Simulation summary

r2SCAN with HSE06 band edges gives a Sr monovacancy (V_Sr) in Sr5CaAl2O8F2 (Fmm2) (position 8d, fractional coordinates 0.17, 0, 0.34, growth limit with the lowest E_form for this defect) (remark: further charges may be stable) a formation energy with Fermi level in mid gap of -0.76 eV. DFT-HSE06 predicts that the Al-N pair (Al_Hf–N_O) in monoclinic HfO2 (remark: Al_Hf–N_O(+4) has rearranged away from the named sites) has a net spin moment (charge +4) of 0 μB. DFT-r2SCAN gives the (101) surface of HfVGe (I4/mmm) (ending in Hf over V) a work function of 3.8 eV. DFT-HSE06 gives the C-F pair (C_Ga–F_N) in hexagonal GaN a metastable transition level above valence band (+2/+1) of 2.97 eV, a metastable transition level below conduction band (+2/+1) of 0.23 eV, a metastable transition level above valence band (+1/0) of 2.89 eV and a metastable transition level below conduction band (+1/0) of 0.31 eV.